First-principles data

trigonal SnMoS2Se2 (P-3m1) was studied in MVS, where its mean density of states in a window of roughly ±0.2 eV centred on E_F equals 0.203 states/eV per atom. tetragonal InSe (I4/mmm) ((110) in-plane biaxial strain of -3%) was studied in r2SCAN+D3(BJ), where its mean density of states in a window of roughly ±0.2 eV centred on E_F equals 0.042 states/eV per atom. As measured, unstrained La2NiO4 (phase not stated) has an ordered moment of 1.68 μB (for Ni, neutron diffraction). Within r2SCAN meta-GGA, K2NiF4-type La2NiO4 ([100]–[001] shear strain: +3.6%) (remark: not the ground state) is found to have a mean density of states in a window of roughly ±0.2 eV centred on E_F of 0.035 states/eV per atom, a DOS spin polarization near E_F of 37.94 %, a highest spin moment of any atom of 1.658 μB, a total energy per atom referenced to zero strain of 3.962 meV per atom and a shear stress of 2.626 GPa. Mo3NbW2Ag2 (Pmm2) (at 3 GPa) was studied in GGA-PBEsol, where its mean density of states in a window of roughly ±0.2 eV centred on E_F equals 0.916 states/eV per atom. Within GGA-PBEsol, monoclinic CoCr2Se4 (C2/m) ((001) in-plane biaxial strain of +1.5%) is found to have a mean density of states in a window of roughly ±0.2 eV centred on E_F of 0.429 states/eV per atom, a DOS spin polarization near E_F of 55.49 %, a highest spin moment of any atom of 2.844 μB, a total energy per atom referenced to zero strain of 3.186 meV per atom and an average in-plane stress (tensile positive) of 2.072 GPa. Within MS-PBEl, trigonal RhAgPtAl5 (P3m1) is found to have a mean density of states in a window of roughly ±0.2 eV centred on E_F of 0.202 states/eV per atom. Within mBEEF, rhombohedral Pb2MgSn2Se5 (R-3m) (constrained to the Pb2MgSn2S5 lattice) is found to have a mean density of states in a window of roughly ±0.2 eV centred on E_F of 0.029 states/eV per atom. rhombohedral Y3C (R-3m) was studied in GGA-PBEsol, where its mean density of states in a window of roughly ±0.2 eV centred on E_F equals 1.068 states/eV per atom and its ⟨v_F⟩ equals 1.940 10⁵ m/s.